Computed values

With LDA, we obtain for polar orthorhombic (Pca21) Hf0.5Zr0.5O2 with Ga on 12.5% of the cation sites and compensating vacancies on 3.12% of the O sites (film orientation (001), +2% biaxial strain, Hf14Zr14Ga4O62 simulation cell, one quasi-random structure) (remark: not checked against measurements; the polar phase is strongly distorted) a mean static k value at fixed strain of 25.6, an ε_zz^S (static, z along the film normal) of 28.1, a one third of the trace of the optical dielectric tensor of 5.14, a clamped static relative permittivity along a (long axis) of 21.0, a static dielectric tensor component ε_22 at constant strain of 27.8 and an ε_cc(0) at fixed strain, c being the polar axis of 28.1.

Calculations on tetragonal (P42/nmc) ZrO2 with La on 6.25% of the cation sites and compensating vacancies on 1.56% of the O sites (clamped to the polar phase's (111) plane at -3% biaxial strain, in its own lowest orientation, one quasi-random Zr30La2O63 cell) with r2SCAN+rVV10 (remark: this method missed its lab check; the tetragonal cell is distorted, and is tetragonal only on average; functionals disagree widely) yield a mean static k value at fixed strain of 38.2, a clamped out-of-plane static dielectric constant, with the fourfold axis tilted about 55° from the normal of 48.3, a smallest eigenvalue of the static ε_r tensor at zero strain change of 19.2, an intermediate principal static dielectric constant at constant strain of 33.9 and a largest principal static dielectric constant at fixed strain of 61.6.

Calculations on t-HfO2:Pb (P42/nmc) with 6.25% Pb on the cation sublattice and 3.12% charge-compensating V_O on the O sublattice (fully relaxed, single Hf30Pb2O62 SQS) with HSE06 (remark: the same calculation in r2SCAN+rVV10 missed its lab check; the tetragonal cell is distorted, and is tetragonal only on average) yield a mean static k value at fixed strain of 29.5, a smallest eigenvalue of the static ε_r tensor at zero strain change of 24.8, an intermediate principal static dielectric constant at constant strain of 29.4 and a largest principal static dielectric constant at fixed strain of 34.4.

Calculations on t-HfO2:Sc (P42/nmc) with 12.5% Sc on the cation sublattice and 3.12% charge-compensating V_O on the O sublattice (-2% biaxial strain relative to the polar phase's (111) plane, lowest-energy orientation for this phase, one Hf28Sc4O62 SQS cell) with r2SCAN+rVV10 (remark: this method missed its lab check; the tetragonal cell is distorted, and is tetragonal only on average) yield a mean static k value at fixed strain of 28.6, a clamped out-of-plane static dielectric constant, with the fourfold axis tilted about 55° from the normal of 32.1, a smallest eigenvalue of the static ε_r tensor at zero strain change of 20.8, an intermediate principal static dielectric constant at constant strain of 28.2 and a largest principal static dielectric constant at fixed strain of 36.9.

With GGA-PBEsol, we obtain for erbium-doped Hf0.5Zr0.5O2, monoclinic P21/c polymorph, 6.25% cation-site substitution, 1.56% of O sites vacant as compensation (0% biaxial strain relative to the polar phase's (001) plane, lowest-energy orientation for this phase, one Hf15Zr15Er2O63 SQS cell) (remark: not checked against measurements) a mean static k value at fixed strain of 18.9, an ε_⊥ at constant strain (long axis ∥ film normal, twofold axis in the film plane) of 16.2, a one third of the trace of the optical dielectric tensor of 5.06, a smallest eigenvalue of the static ε_r tensor at zero strain change of 15.9, an intermediate principal static dielectric constant at constant strain of 20.1 and a largest principal static dielectric constant at fixed strain of 20.7.

Calculations on monoclinic (P21/c) Hf0.5Zr0.5O2 with Ba on 3.12% of the cation sites and compensating vacancies on 1.56% of the O sites (clamped to the polar phase's (001) plane at +2% biaxial strain, in its own lowest orientation, one quasi-random Zr16Hf15BaO63 cell) with GGA-PBEsol (remark: not checked against measurements) yield a mean static k value at fixed strain of 19.7, a clamped static ε_⊥ with the long axis and the twofold axis in-plane of 22.1, a one third of the trace of the optical dielectric tensor of 5.09, a smallest eigenvalue of the static ε_r tensor at zero strain change of 16.7, an intermediate principal static dielectric constant at constant strain of 20.3 and a largest principal static dielectric constant at fixed strain of 22.1.

Calculations on t-Hf0.25Zr0.75O2:Gd (P42/nmc) with 12.5% Gd on the cation sublattice and 3.12% charge-compensating V_O on the O sublattice (fully relaxed, single Zr21Hf7Gd4O62 SQS) with r2SCAN+rVV10 (remark: this method missed its lab check; the tetragonal cell is distorted, and is tetragonal only on average) yield a mean static k value at fixed strain of 34.2, a smallest eigenvalue of the static ε_r tensor at zero strain change of 28.6, an intermediate principal static dielectric constant at constant strain of 35.3 and a largest principal static dielectric constant at fixed strain of 38.8.

Calculations on the 8-formula-unit perovskite SrTiO3 cell containing 1 Sc and 1 Nb in place of Ti atoms (stress-free P1 cell, most stable ordering found, pseudocubic frame with a ≤ b ≤ c, single-domain state at 0 K, strain held fixed) with GGA-PBEsol (remark: the same calculation in r2SCAN+rVV10 missed its lab check; a very soft mode makes the permittivity uncertain along one axis; functionals disagree over twofold along one direction; functionals give different space groups; the cell is polar, so this may be a frozen ferroelectric's response; omits the quantum motion that keeps real SrTiO3 non-polar) yield a Tr(ε_static)/3 of 162, an ε_s along a of 213, a b-axis static k value of 201 and a static ε_r along c of 72.1.

With r2SCAN+rVV10, we obtain for t-Hf0.5Zr0.5O2:Lu (P42/nmc) with 6.25% Lu on the cation sublattice and 1.56% charge-compensating V_O on the O sublattice (fully relaxed, single Hf15Zr15Lu2O63 SQS) (remark: this method missed its lab check) a mean static k value at fixed strain of 46.7, a smallest eigenvalue of the static ε_r tensor at zero strain change of 20.0, an intermediate principal static dielectric constant at constant strain of 54.7 and a largest principal static dielectric constant at fixed strain of 65.3.

With r²SCAN, we obtain for polar orthorhombic (Pca21) Hf0.5Zr0.5O2 with Be on 6.25% of the cation sites and compensating vacancies on 3.12% of the O sites (fully relaxed, single Hf15Zr15Be2O62 SQS) a mean static k value at fixed strain of 23.9, a clamped static relative permittivity along a (long axis) of 19.9, a static dielectric tensor component ε_22 at constant strain of 24.8 and an ε_cc(0) at fixed strain, c being the polar axis of 27.1.

With GGA-PBEsol, we obtain for rutile TiO2 with 1 Gd for Ti and 1 F for O in 8 formula units (lowest arrangement found, stress-free, space group P1, the ideal rutile cell's axes a ≤ b, single domain at 0 K and fixed strain) (remark: the same calculation in r2SCAN+rVV10 missed its lab check; the cell is polar, so this may be a frozen ferroelectric's response; undoped rutile TiO2 comes out much too soft) a Tr(ε_static)/3 of 42.2, an ε_s along a of 36.1, a b-axis static k value of 38.9 and a static ε_r along c of 51.6.

With HSE06, we obtain for tetragonal (P42/nmc) ZrO2 with Sc on 12.5% of the cation sites and Ta on 12.5% of the cation sites (stress-free, one quasi-random Zr24Sc4Ta4O64 cell) (remark: the same calculation in r2SCAN+rVV10 missed its lab check; the tetragonal cell is distorted, and is tetragonal only on average) a mean static k value at fixed strain of 47.4, a smallest eigenvalue of the static ε_r tensor at zero strain change of 19.4, an intermediate principal static dielectric constant at constant strain of 44.5 and a largest principal static dielectric constant at fixed strain of 78.2.

Calculations on Ba-substituted perovskite SrTiO3 (3 Ba on Sr sites per 4 formula units) (lowest arrangement found, (001) film at -1% biaxial strain, space group Pm, pseudocubic axes a ≤ b, single domain at 0 K and fixed strain) with GGA-PBEsol (remark: the same calculation in r2SCAN+rVV10 missed its lab check; functionals give different space groups; for one orientation of the dopants; the cell is polar, so this may be a frozen ferroelectric's response; omits the quantum motion that keeps real SrTiO3 non-polar) yield a Tr(ε_static)/3 of 305, a zero-frequency dielectric constant for E ⊥ film plane of 38.0, an ε_s along a of 438, a b-axis static k value of 438 and a static ε_r along c of 38.0.

With r2SCAN+rVV10 with PBEsol's Born charges and ε∞, we obtain for Zr-substituted perovskite BaTiO3 (4 Zr on Ti sites per 8 formula units) (one quasi-random cell, stress-free, space group Cc, pseudocubic axes a ≤ b ≤ c, single domain at 0 K and fixed strain) (remark: this method missed its lab check; the cell is polar, so this may be a frozen ferroelectric's response) a Tr(ε_static)/3 of 69.6, an ε_s along a of 64.2, a b-axis static k value of 72.4 and a static ε_r along c of 72.4.

With r²SCAN, we obtain for t-HfO2:Ca (P42/nmc) with 3.12% Ca on the cation sublattice and 1.56% charge-compensating V_O on the O sublattice (-1% biaxial strain relative to the polar phase's (111) plane, lowest-energy orientation for this phase, one Hf31CaO63 SQS cell) (remark: the same calculation in r2SCAN+rVV10 missed its lab check; the tetragonal cell is distorted, and is tetragonal only on average) a mean static k value at fixed strain of 33.0, a clamped out-of-plane static dielectric constant, with the fourfold axis tilted about 55° from the normal of 37.0, a smallest eigenvalue of the static ε_r tensor at zero strain change of 20.1, an intermediate principal static dielectric constant at constant strain of 34.3 and a largest principal static dielectric constant at fixed strain of 44.5.

Calculations on (Al, W) co-doped monoclinic Hf0.5Zr0.5O2 (P21/c) with 6.25% Al and 3.12% W on the cation sites (fully relaxed, single Zr15Hf14Al2WO64 SQS) with r2SCAN+rVV10 yield a mean static k value at fixed strain of 19.0, a smallest eigenvalue of the static ε_r tensor at zero strain change of 15.6, an intermediate principal static dielectric constant at constant strain of 19.7 and a largest principal static dielectric constant at fixed strain of 21.6.

Calculations on rutile-phase TiO2 ((111)-oriented film with 50% of the coherent strain on IrO2, C2/m symmetry, axes of the ideal rutile cell, a ≤ b, monodomain at 0 K and fixed strain) with LDA (remark: the same calculation in r2SCAN+rVV10 missed its lab check; its symmetry isn't settled; undoped rutile TiO2 comes out much too soft) yield a Tr(ε_static)/3 of 281, a zero-frequency dielectric constant for E ⊥ film plane of 272, an ε_s along a of 204, a b-axis static k value of 204 and a static ε_r along c of 435.

With LDA, we obtain for polar orthorhombic (Pca21) ZrO2 with Zn on 3.12% of the cation sites and compensating vacancies on 1.56% of the O sites ((111) film at -2% biaxial strain, one quasi-random Zr31ZnO63 cell) (remark: not checked against measurements) a mean static k value at fixed strain of 24.3, an ε_zz^S (static, z along the film normal) of 25.2, a one third of the trace of the optical dielectric tensor of 5.46, a clamped static relative permittivity along a (long axis) of 20.2, a static dielectric tensor component ε_22 at constant strain of 24.9 and an ε_cc(0) at fixed strain, c being the polar axis of 27.8.

With HSE06, we obtain for t-ZrO2:Mg (P42/nmc) with 3.12% Mg on the cation sublattice and 1.56% charge-compensating V_O on the O sublattice (fully relaxed, single Zr31MgO63 SQS) (remark: the same calculation in r2SCAN+rVV10 missed its lab check) a mean static k value at fixed strain of 52.9, a smallest eigenvalue of the static ε_r tensor at zero strain change of 19.2, an intermediate principal static dielectric constant at constant strain of 67.0 and a largest principal static dielectric constant at fixed strain of 72.6.

With LDA, we obtain for t-HfO2:La (P42/nmc) with 6.25% La on the cation sublattice and 1.56% charge-compensating V_O on the O sublattice (-2% biaxial strain relative to the polar phase's (111) plane, lowest-energy orientation for this phase, one Hf30La2O63 SQS cell) (remark: the same calculation in r2SCAN+rVV10 missed its lab check; the tetragonal cell is distorted, and is tetragonal only on average) a mean static k value at fixed strain of 32.2, a clamped out-of-plane static dielectric constant, with the fourfold axis tilted about 55° from the normal of 41.8, a smallest eigenvalue of the static ε_r tensor at zero strain change of 24.1, an intermediate principal static dielectric constant at constant strain of 25.2 and a largest principal static dielectric constant at fixed strain of 47.3.

Calculations on rutile TiO2 ((001) film at -0.5% biaxial strain, space group P42/mnm, the ideal rutile cell's axes a ≤ b, single domain at 0 K and fixed strain) with LDA (remark: the same calculation in r2SCAN+rVV10 missed its lab check; functionals disagree over twofold along one direction; undoped rutile TiO2 comes out much too soft) yield a Tr(ε_static)/3 of 213, a zero-frequency dielectric constant for E ⊥ film plane of 290, an ε_s along a of 175, a b-axis static k value of 175 and a static ε_r along c of 290.

Calculations on tetragonal-phase ZrO2 with space group P42/nmc (+1% biaxial strain relative to the polar phase's (111) plane, lowest-energy orientation for this phase) with r²SCAN (remark: the same calculation in r2SCAN+rVV10 missed its lab check) yield a mean static k value at fixed strain of 64.1, a clamped out-of-plane static dielectric constant, with the fourfold axis tilted about 55° from the normal of 43.6, a smallest eigenvalue of the static ε_r tensor at zero strain change of 17.7, an intermediate principal static dielectric constant at constant strain of 58.8 and a largest principal static dielectric constant at fixed strain of 115.7.

With LDA, we obtain for a (100)-oriented TiO2/ZrO2 superlattice in the rutile structure (1 and 1 cation planes in turn, stress-free, space group Cmc21, the ideal rutile cell's axes, single domain at 0 K and fixed strain) (remark: the same calculation in r2SCAN+rVV10 missed its lab check; the cell is polar, so this may be a frozen ferroelectric's response; undoped rutile TiO2 comes out much too soft) a Tr(ε_static)/3 of 42.1, a static k value (out of plane) of 41.0, an ε_s along a of 41.0, a b-axis static k value of 41.0 and a static ε_r along c of 44.2.

With r²SCAN, we obtain for polar orthorhombic ZrO2 with Si substituting for 3.12% of the cations (fully relaxed, single Zr31SiO64 SQS) a mean static k value at fixed strain of 26.8, a clamped static relative permittivity along a (long axis) of 21.4, a static dielectric tensor component ε_22 at constant strain of 29.1 and an ε_cc(0) at fixed strain, c being the polar axis of 29.7.